First-principles data

Calculations on a Ga dangling bond with two As and one O back-bond near the Al₂O₃/Ga-terminated GaAs(001) interface (0.5 Å into the GaAs from interface 2, the lower cation-terminated (001) face of GaAs against Al2O3, total charge 0, reaction: Ga• + H2O → Ga-OH + H) with HISS (remark: one path at one site in one model; the released atom ends up bonded, not free; the products have a lower arrangement; not checked against measurements) yield an E_FS relative to neutral DB + H₂O(g) of -0.07 eV.
Calculations on near-interface trivalent silicon (two Si back bonds, one O back bond), HfSiO₄ on Si(001) (0.6 Å into the Si from interface 2, the lower (001) face of Si against HfSiO4, total charge 0, reaction: Si• + H2O → Si-OH + H) with HISS (remark: one path at one site in one model; the bonds that change differ from those named; the released atom ends up bonded, not free; the products have a lower arrangement; not checked against measurements) yield an E_FS relative to neutral DB + H₂O(g) of -0.32 eV.
With r2SCAN+rVV10, we obtain for a Ga dangling bond (backed by three N) near the interface of Si3N4 on the polar faces of Al0.25Ga0.75N (0.6 Å into the Al0.25Ga0.75N from interface 1, the metal face, (0001), of Al0.25Ga0.75N against Si3N4, total charge 0, reaction: Ga• + H2O → Ga-OH + H) (remark: one path at one site in one model; the bonds that change differ from those named; the products have a lower arrangement; not checked against measurements) an E_FS relative to neutral DB + H₂O(g) of -0.49 eV.
With hybrid DFT (HSE06), we obtain for a Si dangling bond backed by two Si and one O near the SiO₂/Si₀.₇₅Ge₀.₂₅(001) interface, with the Si₀.₇₅Ge₀.₂₅ strained to Si (0.7 Å into the Si0.75Ge0.25 from interface 2, total charge 0, reaction: Si• + H2O → Si-OH + H) (remark: one path at one site in one model; the released atom ends up bonded, not free; an end point may not be fully relaxed; not checked against measurements) an E_FS relative to neutral DB + H₂O(g) of 0.09 eV.
With r2SCAN+rVV10, we obtain for a near-interface Ge dangling-bond defect backed by one Ge and two Si at SiO₂ on relaxed Si₀.₅Ge₀.₅(001) (0.9 Å into the Si0.5Ge0.5 from interface 1, total charge 0, reaction: Ge• + H2O → Ge-OH + H) (remark: one path at one site in one model; the released atom ends up bonded, not free; the products have a lower arrangement; not checked against measurements) an E_FS relative to neutral DB + H₂O(g) of 0.15 eV.
With DFT (r2SCAN), we obtain for a near-interface Si dangling bond with two O and one Si back-bonds at SiO₂ on Si(110) (1.4 Å into the amorphous SiO2 from interface 1, total charge 0, reaction: Si• + H2O → Si-OH + H) (remark: one path at one site in one model; the released atom ends up bonded, not free; an end point may not be fully relaxed; not checked against measurements) an E_FS relative to neutral DB + H₂O(g) of -0.92 eV.
With RPBE, we obtain for a Si dangling bond (backed by two O and one Ge) near the interface of SiO2 on Ge(001) (1.1 Å into the amorphous SiO2 from interface 2, total charge 0, reaction: Si• + H2O → Si-OH + H) (remark: one path at one site in one model; the released atom ends up bonded, not free; not checked against measurements) an E_FS relative to neutral DB + H₂O(g) of -0.06 eV.